Computed values

Compound & Symmetry & Case & Method & Remark & Result \\
\hline
rutile tin dioxide & P4$_{2}$/mnm & substitutional aluminum impurity at the tin site, chemical potentials referenced to the elemental phases & HSE06 hybrid DFT & not checked against measurements & formation energy with Fermi level at valence band top (charge -1) 0.14 eV \\
HfZrO$_{4}$ (HZO) & Pc & defect pair of a substitutional carbon impurity at the oxygen site and a substitutional scandium impurity at the hafnium site, polar orthorhombic phase, Hf and Zr in alternate (001) planes, charge -1, on the O site with 2 Hf at 2.04 to 2.13 Å and 1 Zr at 2.17 Å, atom: O with 1 C at 1.53 Å, 1 Sc at 2.07 Å, 1 Zr at 2.11 Å and 1 Hf at 2.77 Å, 1.5 Å from the defect & r2SCAN ΔSCF & such values missed their lab check & core-level O 1s binding-energy shift (relative to the same site in the perfect crystal) 0.96 eV; core-level O 1s binding-energy shift (relative to the mean over O's sites in the perfect crystal) 0.74 eV; initial-state part of the O 1s shift (relative to the same site in the perfect crystal) 1.09 eV; final-state (screening) part of the O 1s shift (relative to the same site in the perfect crystal) -0.13 eV \\
α-Al$_{2}$O$_{3}$(0001) hydroxylated to 15.3 bridging OH/nm² & - & reaction O-TiCl3* + H2O → O-TiCl2(OH)* + HCl (co-reactant's ligand exchange; following O-H* + TiCl4 → O-TiCl3* + HCl; the grafted Ti is bonded to one O and two OH of the surface), computational cell spanning 1.37 nm^2 & HSE06-D3(BJ)//r2SCAN+rVV10 & r2SCAN+rVV10 missed its lab check on barriers & activation barrier (from the adsorbed state) 0.90 eV; transition-state energy (relative to the separated reactants) 0.15 eV; reverse barrier (from the adsorbed products) 0.47 eV; overall barrier (largest rise from any state to a later one, desorption included) 1.04 eV \\
initially bare Si(111), with adatoms and rest atoms (2×2), after adsorbing 5.9 HBr per nm² & - & 1.53 nm² cell & r2SCAN+rVV10 & a rebuilt layer, which a real surface needn't reach; from a provisional projection & mean Br-Si ICOHP (added Br bonded to 1 Si) -6.23 eV; mean Br-Si bond order ICOBI (added Br bonded to 1 Si) 0.91 \\
clean wurtzite ZnO(10-10) slab & - & ordered monolayer of the amine C6H7N (R-NH2 → RNH2*, R = phenyl), surface density 2.39 molecules per nm², 2 in each cell & rev-vdW-DF2 & this kind of calculation missed its lab check & monolayer thickness (from the uncoated surface's top atom to the molecules', not counting H) 3.8 Å \\
gas-phase insertion MoH2(EtCp)2 + SiH2 → MoH(EtCp)2(SiH3) & - & - & ωB97X-D3(BJ) & - & transition-state entropy at 298 K and 1 bar (relative to the separated reactants, singlet path, step 2 of 2) -171.8 J/(mol K); zero-point contribution to the transition-state enthalpy (relative to the separated reactants, singlet path, step 2 of 2) 11.4 kJ/mol \\
monoclinic (P21/c) Hf0.25Zr0.75O2 with Ti on 6.25% of the cation sites & - & stress-free, one quasi-random Zr23Hf7Ti2O64 cell & r2SCAN meta-GGA & not checked against measurements & energy relative to the polar Pca21 phase -54.9 meV per formula unit \\
Si–Si cleavage through NH$_{3}$-assisted water attack on Si(SiH$_{3}$)$_{2}$(OH)-SiH$_{3}$ (a molecular model of silicon) in aqueous solution & - & 3 additional explicit water molecules, 1 M etchant, direct pathway without adduct formation & PBE0-D3(BJ)/SMD//B3LYP-D4 & this method missed its lab check & Gibbs energy of the reactant complex relative to the separated reactants (25 °C) 8.0 kJ/mol; Gibbs energy of the first transition state relative to the separated reactants (Si-O forms, Si-Si breaks and H transfer, 25 °C) 60.9 kJ/mol; Gibbs energy of the intermediate relative to the separated reactants (with the bond broken and a new group on the center, 25 °C) 43.0 kJ/mol; Gibbs energy of the second transition state relative to the separated reactants (H transfer, 25 °C) 40.6 kJ/mol; Gibbs energy of the product complex relative to the separated reactants (25 °C) -59.4 kJ/mol \\
reaction Pt(CH3)3(Cp)* + H* → Pt(CH3)2(Cp)* + CH4* on Pt(111) & - & - & rev-vdW-DF2 & this method puts whole depositions too far uphill; an adsorbate's ring lies on the surface, and has nearly left its metal & reaction energy (each species adsorbed separately) -2.09 eV \\
amorphous indium zinc oxide with an atomic In:Zn ratio of 2:1 & - & Zn atom (bonded to 4 O at 1.89 to 2.03 Å), non-defective cell, melt-quench realization 7 & LAK on r2SCAN geometries & such values missed their lab check; a learned potential made the glass & quadrupole coupling C_Q of ⁶⁷Zn -17.6 MHz \\
SnSiSSe in SnS-type monolayer form, Si and Se up, Sn and S down & - & zigzag polar variant, lattice held at that of the polar form & DFT-LDA & not checked against measurements & energy relative to the polar form 46.61 meV per 4-atom cell \\
6-layer stack of BN in Ab Bc Ab Bc Ca Bc stacking & - & registry given bottom first, anions in caps & rev-vdW-DF2 with spin-orbit coupling & not checked against measurements & share of the conduction band minimum on layer 5 from the bottom 50 %; share of the conduction band minimum on layer 6 from the bottom 8 % \\
amorphous SiO2 with 1.4 free OH per nm² & - & etch step (*O)SiF3 + HF(g) → *OH + SiF4(g) (HF breaking the last Si-O back bond, with a neighbouring group of the surface as the proton's relay; once the site has reacted with 2 HF), at the Si that starts bonded to F at 1.56, F at 1.57, F at 1.58 and O at 1.59 Å, whose 1.59 Å bond breaks, 1.45 nm² cell & HSE06-D3(BJ)//r2SCAN+rVV10 & r2SCAN+rVV10 missed its lab check on barriers; a higher saddle may lie on the way; one patch of a glass that a learned potential made; one site of one small amorphous model; the saddle covers only a later part of the step; the surface is metastable, as it has a lower form & activation barrier (from the adsorbed state) 1.86 eV; transition-state energy (relative to the separated reactants) 1.44 eV \\
amorphous In-Ga-Zn-O (In:Ga:Zn = 2:1:2) & - & Zn atom (neighbours O at 1.92, 2.00 and 2.02 Å; H at 1.63 Å; nearest metal In at 3.05 Å; 1.63 Å from the defect) at an O vacancy holding one H (charge +1; as H on metal; the missing O was bonded to 3 In and 1 Zn; nearest metals In at 1.8 Å, Zn at 2.0 Å, In at 2.2 Å, Ga at 3.5 Å and Zn at 3.7 Å) & HSE06 on r2SCAN geometries & such values missed their lab check; a learned potential made the glass; includes a lasting rearrangement of the glass & quadrupole coupling C_Q of ⁶⁷Zn 18.2 MHz; field-gradient asymmetry η 0.75 \\
reaction Sc(Me-amd)3* → Sc(CH3NC(CH3)NCH2)(Me-amd)2* + H* on Al/Sc-terminated Al3Sc(111) precovered with 3.4 C2H5 per nm² & - & 2.03 nm² cell, Me-amd: N,N'-dimethylacetamidinate & RPBE//rev-vdW-DF2 & the reactant is unbound in this method, so this means little & activation barrier from the adsorbed reactant 1.19 eV \\
ferroelectric orthorhombic hafnium oxide & - & substitutional lanthanum impurity at the hafnium site, charge +1, spin 1, about C1 symmetry, nucleus: O with 1 O at 2.08 Å, 2 Hf at 2.10 to 2.11 Å and 1 La at 2.31 Å, 5.23 Å from the atom with the most spin & HSE06 hybrid DFT & a lower, rearranged state exists; the defect's images may have set the spin's place; the electron may be partly the host's own & principal ¹⁷O hyperfine value (smallest in size) 14.9 MHz; principal ¹⁷O hyperfine value (middle in size) 15.3 MHz; principal ¹⁷O hyperfine value (largest in size) -117 MHz; core-polarization part of the isotropic ¹⁷O hyperfine coupling 37.8 MHz \\
amorphous indium gallium oxide with an atomic In:Ga ratio of 1:1 & - & O atom (neighbours Ga at 1.84 Å (which has 4 O), Ga at 1.87 Å (5 O), Ga at 2.01 Å (5 O)), melt-quench model no. 5, without defects, 1 eV smearing, energy calibration from the experimental ZnO peak position & r2SCAN with a full core hole & not checked against measurements; a learned potential made the glass & peak cross-section of the O K-edge absorption (1st of 4 peaks) 1.37 Mb; peak cross-section of the O K-edge absorption (2nd of 4 peaks) 0.75 Mb; peak cross-section of the O K-edge absorption (3rd of 4 peaks) 0.59 Mb; peak cross-section of the O K-edge absorption (4th of 4 peaks) 0.42 Mb \\
amorphous gallium zinc oxide with an atomic Ga:Zn ratio of 5:1 & - & O atom (bonded to 2 Ga and 1 Zn; 3.73 Å from the defect) at interstitial H (charge -1; as a hydroxyl; nearest metals Ga at 2.3 Å, Ga at 2.6 Å, Ga at 2.7 Å, Zn at 3.0 Å and Ga at 3.2 Å) & r2SCAN meta-GGA & not checked against measurements; a learned potential made the glass; metals trap two of the electrons; includes a lasting rearrangement of the glass; without the cell's charged background, about 0.2 eV higher per unit of positive charge; with the core hole its sign may differ & initial-state O 1s binding-energy shift (relative to its element's mean in the defect-free film) 0.41 eV; initial-state O 1s binding-energy shift (relative to the same atom without the defect) -0.04 eV \\
fluorinated bixbyite In2O3(111), with 10.1 F per nm² & - & recoil ejection of O from the surface, single trajectory, O bonded to 4 In atoms of the slab and 2.36 Å lower than the highest atom, given 8.522 eV of kinetic energy along the outward normal, 1.78 nm² supercell, T = 0 K & r2SCAN molecular dynamics & - & force pulling the O back (at 66.39 fs) 0.42 eV/Å; force pulling the O back (at 84.39 fs) 0.19 eV/Å \\
Ru2Al3 & I4/mmm & free-standing 1.09 nm thick (110) film, 5 atomic layers, 300 K, current along [1-1-1] & PBEsol + non-self-consistent spin-orbit coupling on rescaled r2SCAN geometries & not checked against measurements & ballistic conductance per width (Fermi level shifted by -0.2 eV) 4.36 G₀/nm; ballistic conductance per width (Fermi level shifted by -0.1 eV) 4.53 G₀/nm; ballistic conductance per width (Fermi level shifted by +0.1 eV) 4.95 G₀/nm; ballistic conductance per width (Fermi level shifted by +0.2 eV) 5.20 G₀/nm \\
vitreous La$_{2}$Si$_{2}$O$_{7}$ & - & reaction La-O + NH3 → La-NH2 + H-O of one molecule with one La-O bond, one bond selected for low TS and product energies, r = 2.16 Å, CN(attacked La) = 6 O, CN(leaving O) = 3 La, angles to the bond at the leaving atom 127° and 138° & r2SCAN on r2SCAN+rVV10 geometries & not checked against measurements; a learned potential made the glass; the search is unsure in glasses with a metal & energy of the molecule beside the bond before it reacts (relative to the free gas and the empty glass) -0.85 eV \\
α-AlF$_{3}$(01-12) at its sixfold-coordinated site & - & top Al atom (originally bonded to 6 F) carrying 1 hfac (the surface has 1 F fewer), in-plane supercell area: 1.92 nm2 & r2SCAN+rVV10 & - & Bader charge of the Al atom 2.66 e; total Bader charge of the ligands -0.85 e; outward displacement of the Al atom -0.14 Å; length of the Al atom's shortest bond to the surface 1.79 Å; number of the Al atom's remaining bonds to the surface 5 \\
Al (aluminum) & Fm-3m & N atom adsorption on the (111) surface, hcp-hollow adsorption of N midway between close-packed steps (type B, triangular microfacet), 3-fold coordinated by terrace Al, N–N spacing 8.5 Å in the step direction, unreconstructed vicinal (332) with 13.1 Å terraces & r2SCAN+rVV10 on rescaled PBEsol geometries & not checked against measurements & energy relative to its best terrace site 0.13 eV \\
zinc-blende aluminum arsenide & F-43m & substitutional oxygen impurity at the arsenic site, charge +1, C3v symmetry, local vibrational mode: the highest of 5, 2-fold degenerate & r2SCAN meta-GGA & the structure may be metastable in r2SCAN & harmonic wavenumber 458 cm-1; harmonic wavenumber (64-site cell, one k-point) 455 cm-1; harmonic wavenumber (¹⁸O in place of ¹⁶O at the defect's O) 440 cm-1 \\
amorphous In-Ga-Zn-O (In:Ga:Zn = 1:3:6) & - & O atom (bonded to 1 In and 2 Ga; 3.00 Å from the defect) at an O vacancy with one H 2.9 Å away (charge -1; as H on metal; the missing O was bonded to 1 Ga and 2 Zn; the metals nearest to the vacant site are Ga at 1.5 Å, Zn at 1.7 Å, Zn at 1.8 Å, Zn at 2.7 Å and Ga at 3.3 Å) & LAK on r2SCAN geometries & such values missed their lab check; a learned potential made the glass; metals trap two of the electrons, and in HSE06 such forms are almost never as stable as charge +1 & quadrupole coupling C_Q of ¹⁷O 4.62 MHz \\
gaseous WO2(OEt)2 & - & name: diethoxodioxotungsten & binary-encounter-Bethe (BEB) theory on G0W0 levels//ωB97X-D3(BJ) & not checked against measurements & electron-impact ionization rate coefficient (Maxwellian electrons, kT = 2 eV) 3e-16 m³/s; electron-impact ionization rate coefficient (Maxwellian electrons, kT = 3 eV) 3e-15 m³/s; electron-impact ionization rate coefficient (Maxwellian electrons, kT = 5 eV) 2.3e-14 m³/s; electron-impact ionization rate coefficient (Maxwellian electrons, kT = 10 eV) 1.4e-13 m³/s \\
the reaction SiHF* → SiH* + F* on Si-terminated ZrSi2(021) (axes c < a < b) & - & - & rev-vdW-DF2 & not checked against measurements & reaction energy (each species adsorbed separately) -0.37 eV \\
TiB$_{2}$ (titanium diboride) & P6/mmm & Zn$_\text{i}$ diffusion & PBEsol on r2SCAN geometries & not checked against measurements & migration barrier (within the (001) plane) 1.89 eV; migration barrier (in all three dimensions) 2.29 eV; energy of the true interstitial above the lowest form, where it takes a host atom's site 1.64 eV; migration barrier as a true interstitial, never resting on a host atom's site 0.25 eV \\
wurtzite aluminum nitride & - & substitutional phosphorus impurity at the nitrogen site, μ$_{tot}$(q = +1) = 1 μB, μ$_{tot}$(q = 0) = 0 μB & r2SCAN meta-GGA & - & mass-weighted displacement ΔQ between the charge states (+1/0) 1.32 amu^½ Å; largest displacement of an atom between the charge states (+1/0) 0.18 Å \\
W$_{2}$C (ditungsten carbide) & P-31m & lanthanum diffusion by exchange with a vacancy, substitutional on the W site, paired with V_W & optB86b-vdW on r2SCAN geometries & not checked against measurements & solute-vacancy binding energy (positive if they attract) 2.32 eV \\
4H-silicon carbide & P6$_{3}$mc & defect pair of a substitutional aluminum impurity at the silicon site and a substitutional chlorine impurity at the carbon site, 4H polytype, charge +1, spin 1/2, on the hexagonal site of C and the hexagonal site of Si, about Cs symmetry, nucleus: C with 4 Si at 1.86 to 1.90 Å, 4.37 Å from the atom with the most spin, mean of 2 alike & r2SCAN on HSE06 geometries & - & net spin on the atom (in its Voronoi cell) 0.013 electrons \\
wet-chemical oxidation of silicon by an aqueous NH$_{3}$/H$_{2}$O$_{2}$ mixture as modeled at the Si-Si bond of the Si(SiH$_{3}$)$_{2}$F-SiH$_{3}$ cluster & - & microsolvated by 3 additional waters, 1 M etchant with its components preassociated, oxidation via a stepwise route & ωB97M-V/C-PCM//B3LYP-D4 & this method missed its lab check & Gibbs energy of the reactant complex relative to the separated reactants (25 °C) 27.5 kJ/mol; Gibbs energy of the intermediate relative to the separated reactants (adduct, 25 °C) 7.5 kJ/mol; Gibbs energy of the second transition state relative to the separated reactants (Si-O forms, Si-Si breaks, O-O breaks and H transfer, 25 °C) 37.9 kJ/mol; Gibbs energy of the product complex relative to the separated reactants (25 °C) -497.3 kJ/mol \\